At the DFT-PBE level, Fe₃Co₂Ni in P4/mmm (+3% uniaxial strain parallel to [001]) (remark: doubtful: the average over energy may be far from the value at the Fermi level itself, and can even change the other way) shows a DOS near EF (about ±0.2 eV) of 1.038 states/eV per atom and a spin polarization around the Fermi energy of -72.76 %. According to DFT (LDA), YScN₂ in Fd3̄m (remark: doubtful: it includes the strain energy of another functional's geometry) has an E − E(P4/mmm ordering) of -37.78 meV atom⁻¹. At the revPBE level, WCr₃O₈ in Pm shows a net magnetic moment μ of 0.63 Bohr magnetons per atom. At the DFT-PBEsol level, NbTaSiGe in Pmm2 (at 10 GPa) shows a lattice parameter a of 3.130 Å, a cell parameter along the b axis of 8.058 Å, a length of lattice vector c of 4.861 Å, a volumetric mass density of 10.14 g/cc, an average nearest-neighbor distance of 2.642 Å and a mean bond length between the Ta site and its 12 nearest neighbours of 2.810 Å.